First-principles data

Ti2NbNi2 (P4/mbm); r2SCAN; site moments (Ti) 0.05 μB; site moments (Nb) 0.31 μB; site moments (Ni) 0.13 μB
LiAuF5 (P-1); r2SCAN; formation energy -1.7 eV/atom
BaScMg2 (P4/mmm); r2SCAN; net magnetic moment 0.1 μB/atom
NaPtIn5 (P4/mmm); r2SCAN; plasma frequency 6.01 eV; rms Fermi velocity 9.39 ×10⁵ m/s; resistivity times mean free path 13.8 ×10⁻¹⁶ Ω m²; lowest plasma frequency 5.92 eV; highest plasma frequency 6.05 eV; resistivity times mean free path along best axis 13.5 ×10⁻¹⁶ Ω m²
MgInBi (Pnma); r2SCAN+rVV10 (remark: metallic, and in good metals electrons carry most of the heat); bulk over shear modulus 4.48; longitudinal sound speed 2.65 km/s; transverse sound speed 1.10 km/s; mean sound speed 1.24 km/s; Debye temperature 122 K; minimum lattice thermal conductivity 0.29 W/(m K)
BaGeSe3 (P2_1/c); r2SCAN+rVV10; hole mass (along b) 0.55 m_e; hole mass (at 4° from c) 1.4 m_e; hole mass (at 4° from the normal to the bc plane) 6.3 m_e
ScVSi (P4/nmm); r2SCAN; site moments (Sc) 0.22 μB; site moments (V) 0.11 μB
cubic Cs2AgBiI6; HSE06; theoretical least direct gap 2.39 eV; theoretical band gap with spin-orbit coupling 1.10 eV; theoretical least direct gap with spin-orbit coupling 1.74 eV
Hf2PdSb3 (P-4m2); r2SCAN; mean Bader basin volume (Hf) 15.1 Å³; mean Bader basin volume (Pd) 20.2 Å³; mean Bader basin volume (Sb) 27.4 Å³
C20H11N3 (P-1); r2SCAN+rVV10; mean Bader charge (C) 0.14 e; mean Bader charge (H) 0.10 e; mean Bader charge (N) -1.30 e
RbGeNbS5 (P-1); HSE06; theoretical band gap 1.5 eV
CaPdPb (P-62m); r2SCAN; mean interband ε2 from 800 to 2500 nm 31
Nb5Cr (Cmmm); r2SCAN; volume 17 Å³/atom
CuV4Se8 (F-43m); r2SCAN; mean Bader basin volume (Cu) 14.6 Å³; mean Bader basin volume (V) 10.1 Å³; mean Bader basin volume (Se) 26.1 Å³
Mg2HfPd3 (P4/mmm); r2SCAN; interband ε2 (0.5 eV) 69; interband ε2 (0.75 eV) 43; interband ε2 (1 eV) 21; interband ε2 (1.25 eV) 14; interband ε2 (1.5 eV) 10; interband ε2 (2 eV) 8.7
La4Co2Sn (Cc); r2SCAN; states at the Fermi level 0.54 per eV per atom